{"formula": "trigonal La3Se2S", "sg": "P-3m1, no. 164", "case": "Se_S^0, 24-atom simulation cell", "xc": "PBEsol", "density of states within about 0.4 eV of the Fermi level [states/eV per atom]": 0.571}
{"formula": "trigonal GeSb4STe6", "sg": "P-3m1, no. 164", "case": "Hg_Sb (next to 6 Te), substituted fraction x = 1/16", "xc": "LDA", "remark": "doubtful: it includes the strain energy of another functional's geometry", "substitution energy [eV]": 0.34}
{"formula": "cubic V2MoCr", "sg": "Fm-3m, no. 225", "case": "Nb_Mo, substituted fraction x = 1/8", "xc": "HSE06", "substitution energy [eV]": 0.71}
{"formula": "hexagonal Sc2ZrAl6 (10-10) surface", "sg": "P6/mmm, no. 191", "case": "6.6 Å thick film", "xc": "PBEsol", "density of states within about 0.2 eV of the Fermi level [states/eV per atom]": 0.652}
{"formula": "cubic In2Ge (110) surface", "sg": "Fm-3m, no. 225", "case": "4.8 Å thick film", "xc": "PBEsol", "surface energy [J/m2]": 0.57}
{"formula": "monoclinic Si7C2Ge5", "sg": "C2, no. 5", "xc": "MACE-MPA-0+D3(BJ) (machine-learned potential)", "bulk modulus [GPa]": 97}
{"formula": "orthorhombic Ni3CuAl4", "sg": "Pmmm, no. 47", "xc": "LDA", "density of states within about 0.4 eV of the Fermi level [states/eV per atom]": 0.336}
{"formula": "trigonal LaAl2C2 (10-11) surface", "sg": "P-3m1, no. 164", "case": "11.0 Å thick film", "xc": "PBEsol", "surface energy [J/m2]": 1.44}
{"formula": "Ti3IrRh2", "sg": "P4/mmm", "xc": "HISS", "density of states within about 0.4 eV of the Fermi level [states/eV per atom]": 0.656}
{"formula": "YScIn2N4", "sg": "P21/m", "case": "(010) surface, 8.3 Å film", "xc": "HSE06", "surface energy [J/m2]": 2.19}
{"formula": "triclinic LiC2HO2 (110) surface", "sg": "P-1, no. 2", "case": "8.9 Å thick film", "xc": "CHGNet 0.3.0+D3(BJ) (machine-learned potential)", "surface energy [J/m2]": 0.31}
{"formula": "Ba2Au2Sn", "sg": "Immm", "case": "(010) surface, 12.8 Å film", "xc": "HSE06", "remark": "doubtful: it includes the strain energy of another functional's geometry", "surface energy [J/m2]": 0.43}
{"formula": "tetragonal Li2ClBr", "sg": "P-4m2, no. 115", "case": "V_Cl^0, 32-atom cell, μ_i = μ_i(pure element)", "xc": "HSE06", "remark": "doubtful: it includes the strain energy of another functional's geometry", "formation energy [eV]": 4.79}
{"formula": "tetragonal Ta3IrRh2", "sg": "P4/mmm, no. 123", "case": "Rh_Ta^0 (next to 8 Rh and 4 Ta), 24-atom simulation cell", "xc": "HSE06", "density of states within about 0.4 eV of the Fermi level [states/eV per atom]": 0.609}
{"formula": "BaMo3Te3", "case": "(0001) film, about 11 Å thick, with Sr for the outermost Ba", "xc": "PBEsol", "work function [eV]": 3.47}
{"formula": "trigonal Sn3Ge2Si7", "sg": "P3m1, no. 156", "case": "Pb_Sn (site 3 of 3), substituted fraction x = 1/9", "xc": "r2SCAN+rVV10", "substitution energy [eV]": 0.71}